RPBE ΔSCF on r2SCAN+rVV10 geometries predicts that an I atom (bonded to 3 Mo of the surface) of reacted HI (split into I (on Mo) and H (on Mo)) on bare Mo(110) (coverage 0.89 per nm²) (remark: not checked against measurements; other products may be lower) has a core-level I 3d5/2 binding-energy shift (relative to I bonded to H in gaseous HI, after adding the adsorbate-free surface's work function) of -2.90 eV.
DD-PBE0 gives an interstitially incorporated O₂ molecule in amorphous indium-zinc oxide (In:Zn molar ratio of 5:1) (site next to a void, relaxing at q = 0 to triplet O₂ with no O–metal bonds) (remark: a learned potential made the glass; not checked against measurements, and a related check on crystals missed; one site in one model; includes a lasting rearrangement of the glass) a transition level below conduction band (0/-2) of 0.22 eV and a transition level below conduction band (-1/-2) of 0.13 eV.
r2SCAN+rVV10//PBE0-D3(BJ) gives the gas-phase reaction RhCl(PF3)2 → Rh(PF3)2 + Cl (remark: not checked against measurements) a reaction enthalpy at 298 K of 379.0 kJ/mol.
r2SCAN predicts that C substituting for N neighboring C substituting for Si in β-Si₃N₄ (-3 charge state, on the nitrogen site with 3 silicon neighbors between 1.73 and 1.74 Å) (remark: such values missed their lab check) has an initial-state N 1s binding-energy shift from the perfect crystal (one atom 3.5 Å from the defect's centre) of -1.13 eV, an initial-state N 1s binding-energy shift from the perfect crystal (one atom 3.7 Å from the defect's centre) of -1.08 eV and an initial-state N 1s binding-energy shift from the perfect crystal (one atom 4.4 Å from the defect's centre) of -2.14 eV.
ωB97M-V//PBE0-D3(BJ) gives the gas-phase reaction In(NEt2)3 + NH3 → In(NH2)(NEt2)2 + HNEt2 (remark: not checked against measurements) a reaction enthalpy at 298 K of -0.8 kJ/mol, a Gibbs energy of reaction at 298 K and 1 bar of -15 kJ/mol, a Gibbs energy of reaction at 500 K and 1 bar of -26 kJ/mol and a Gibbs energy of reaction at 700 K and 1 bar of -38 kJ/mol.
scalar-relativistic PBE0 predicts that the C + Ar system (two neutral atoms in free space) (zero of energy at infinitely separated atoms, lowest electronic state obtained) (remark: not checked against measurements) has an interaction energy (1.4 Å apart) of 3.886 eV, an interaction energy (1.5 Å apart) of 2.529 eV, an interaction energy (1.6 Å apart) of 1.661 eV, an interaction energy (1.8 Å apart) of 0.698 eV, an interaction energy (2 Å apart) of 0.255 eV and an interaction energy (2.2 Å apart) of 0.061 eV.
LAK + Landauer transport gives substitutional Ru on Al sites at the Σ3 (111)[11̄0] STGB in CsCl-structured RuAl (segregant areal density 6.49 nm^-2) (remark: the same calculation in r2SCAN missed its lab check on pure metals' clean boundaries; may not be converged) a specific resistance added to the clean boundary's of -0.15 fΩ m², a specific resistance of 1.37 fΩ m², a mean electron reflection probability of 65.6 % and a Landauer conductance per area of 0.4775 ×10¹⁵ S/m².
r2SCAN ΔSCF gives a Zn atom (neighbours O at 1.91, 2.01, 2.07 and 2.34 Å; nearest metal Ga at 2.98 Å; 2.04 Å from the defect) at an O vacancy (charge +2; the missing O was bonded to 1 In, 1 Ga and 1 Zn; nearest metals Zn at 2.0 Å, Ga at 2.3 Å, In at 2.5 Å, Ga at 3.1 Å and Ga at 3.3 Å) in glassy InGaZnO₄ (remark: not checked against measurements; a learned potential made the glass; without the cell's charged background, about 0.2 eV higher per unit of positive charge) a core-level Zn 2p binding-energy shift (relative to its element's mean in the defect-free film) of 0.73 eV.